formula, case, method, remark, isotropic ¹⁷⁷Hf hyperfine coupling a [MHz], axial ¹⁷⁷Hf hyperfine coupling b (A∥ = a + 2b) [MHz]
baddeleyite-type HfO₂, "W–Ba defect pair (W_Hf–Ba_Hf), charge -2, spin 1, about C1 symmetry, nucleus: Hf with 7 O at 2.04 to 2.24 Å, 3.35 Å from the atom with the most spin", HSE06 hybrid DFT, hardly checked against measurements for such a metal; the isotropic part lacks core polarization, 8.88, 0.25